Computed values

At the r²SCAN with HSE06 band edges level, P_{N} in Cs(NH3)NH2 (Pnma, No. 62) (equilibrated with the material's decomposition phases, lattice site 4c (0.14, 0.25, 0.38)) shows a formation energy with Fermi level in mid gap of 0.55 eV.